Calculated properties

With r2SCAN, we obtain for CoCuPt₄Ru₂ (space group P4/mmm, no. 123) (-1.5% biaxial strain in the (001) plane) a density of states within about 0.2 eV of the Fermi energy of 0.888 states/eV per atom, a spin polarization near EF of -20.68 % and a largest atomic spin magnetic moment of 2.267 μ_B.